Calculated properties

Within HSE06 (partly with r²SCAN force constants) + T-matrix and Boltzmann transport, a Pt-on-Zn substitution in ZnO (neutral, 2 unpaired electrons, Pt relaxed off the site, 1e20 defects/cm³, averaged over directions) (remark: the same calculation in r2SCAN missed its lab check; leaves out scattering by the defect's spin or reorientation) is found to have a reduction of the lattice thermal conductivity at 300 K of 56 % and an added thermal resistivity at 300 K of 23 m K/kW.
Within HSE06 (partly with r²SCAN force constants) + T-matrix and Boltzmann transport, a Co-on-Hf substitution in monoclinic HfO$_2$ in P2$_1$/c (charge -2, 3 unpaired electrons, no free-carrier scattering, 1e20 defects/cm³, averaged over directions) (remark: the same calculation in r2SCAN missed its lab check on dopants that give free carriers; the defect's scattering is probably a little low; leaves out scattering by the defect's spin or reorientation; the host's anharmonic force constants fit less well than usual) is found to have a reduction of the lattice thermal conductivity at 300 K of 14 % and an added thermal resistivity at 300 K of 12 m K/kW.
Cu on B's site in BN in F-43m (charge -1, 1 unpaired electron, no free-carrier scattering, 1e20 defects/cm³) was studied in r²SCAN + T-matrix and Boltzmann transport (remark: this method missed its lab check on dopants that give free carriers; the defect's scattering is probably a little low; leaves out scattering by the defect's spin or reorientation; rough, as its electronic state depends on the k-points; the force constants are rough), where its reduction of the lattice thermal conductivity at 300 K equals 67 % and its added thermal resistivity at 300 K equals 2.5 m K/kW.
An Al interstitial defect in 4H-SiC (4H polytype, charge +1, no free-carrier scattering, 1e20 defects/cm³, averaged over directions) was studied in PBEsol (partly with r²SCAN force constants) + T-matrix and Boltzmann transport (remark: the same calculation in r2SCAN missed its lab check on dopants that give free carriers; the defect's scattering is probably a little low; from a small supercell, whose images affect the defect strongly), where its reduction of the lattice thermal conductivity at 300 K equals 59 % and its added thermal resistivity at 300 K equals 3.3 m K/kW.
A Co interstitial defect in Ge (charge +1, 2 unpaired electrons, no free-carrier scattering, 1e20 defects/cm³) was studied in HSE06 (partly with r²SCAN force constants) + T-matrix and Boltzmann transport (remark: the same calculation in r2SCAN missed its lab check on dopants that give free carriers; leaves out scattering by the defect's spin or reorientation), where its reduction of the lattice thermal conductivity at 300 K equals 19 % and its added thermal resistivity at 300 K equals 3.6 m K/kW.
A Se-on-O substitution in bixbyite In$_2$O$_3$ (charge +4, Se relaxed off the site, like an interstitial beside a vacancy, no free-carrier scattering, 1e20 defects/cm³) was studied in PBEsol (partly with r²SCAN force constants) + T-matrix and Boltzmann transport (remark: the same calculation in r2SCAN missed its lab check on dopants that give free carriers; the defect's scattering is probably a little low), where its reduction of the lattice thermal conductivity at 300 K equals 45 % and its added thermal resistivity at 300 K equals 63 m K/kW.
Within HSE06 (partly with r²SCAN force constants) + T-matrix and Boltzmann transport, a Co substitutional in cubic diamond (C) (charge -2, 3 unpaired electrons, no free-carrier scattering, 1e20 defects/cm³) (remark: the same calculation in r2SCAN missed its lab check on dopants that give free carriers; leaves out scattering by the defect's spin or reorientation; from a small supercell, whose images affect the defect strongly) is found to have a reduction of the lattice thermal conductivity at 300 K of 76 % and an added thermal resistivity at 300 K of 1.2 m K/kW.
Within PBEsol (partly with r²SCAN force constants) + T-matrix and Boltzmann transport, interstitial B in diamond cubic Si in Fd-3m (charge -1, no free-carrier scattering, 1e20 defects/cm³) (remark: the same calculation in r2SCAN missed its lab check on dopants that give free carriers; rough, as its electronic state depends on the k-points; sensitive to a small gap between the defect's levels) is found to have a reduction of the lattice thermal conductivity at 300 K of 56 % and an added thermal resistivity at 300 K of 9.7 m K/kW.
Within r²SCAN + T-matrix and Boltzmann transport, a Co-on-Si substitution in zinc-blende Ge$_{0.5}$Si$_{0.5}$ (ordered model, neutral, 1 unpaired electron, 1e20 defects/cm³) (remark: this method missed its lab check; leaves out scattering by the defect's spin or reorientation; rough, as its electronic state depends on the k-points; the real, disordered material conducts heat much less well) is found to have a reduction of the lattice thermal conductivity at 300 K of 76 % and an added thermal resistivity at 300 K of 25 m K/kW.
A Ge-on-Zn substitution in ZnSe (charge +2, no free-carrier scattering, 1e20 defects/cm³) was studied in HSE06 (partly with r²SCAN force constants) + T-matrix and Boltzmann transport (remark: the same calculation in r2SCAN missed its lab check on dopants that give free carriers; the defect's scattering is probably a little low; the change in the bonds probably reaches beyond the atoms calculated), where its reduction of the lattice thermal conductivity at 300 K equals 22 % and its added thermal resistivity at 300 K equals 16 m K/kW.